Computed values

B substituting for one Nb atom at a depth of 4.1 Å in Si-terminated NbSi2(10-12) (boron relaxes away from the ideal site) was studied in rev-vdW-DF2 (remark: this method missed its lab check on pure metals; metastable, as the impurity lies lower away from the site), where its substitution energy (B taken from gaseous BH3 minus 3/2 H2, Nb returned to solid Nb) equals 3.76 eV. Within CCSD(T)//PBE0-D3(BJ), the gas-phase reaction PtMe2(cod) + HF → PtMeF(cod) + CH4 (cod: 1,5-cyclooctadiene) (remark: not checked against measurements; the barrier from the reactants' complex may be much higher) is found to have an activation enthalpy at 298 K (one step, from separated reactants) of 93.0 kJ/mol.